Simulation summary

We ran r²SCAN on Hf in solid solution in trigonal Ni2Al3 (P-3m1) (rich limits from the elemental reference phases or the onset of spontaneous vacancy formation, neglecting secondary compound phases) (remark: this method missed its lab check; this route is in doubt) and found that its equilibrium activation energy Q for diffusion via Al vacancies in the Ni-rich limit, measured from its lowest-energy site is 2.74 eV and its Q (V_Al mechanism, equilibrium, Al-rich, from the most stable site) is 3.81 eV.
When Cr in solid solution in cubic PtAl2 (Fm-3m) (rich limits from the elemental reference phases or the onset of spontaneous vacancy formation, neglecting secondary compound phases) is calculated with PBEsol on r²SCAN geometries (remark: the same calculation in r2SCAN missed its lab check), the equilibrium activation energy Q for diffusion via Al vacancies in the Pt-rich limit, measured from its lowest-energy site is 2.15 eV and the Q (V_Al mechanism, equilibrium, Al-rich, from the most stable site) is 3.77 eV.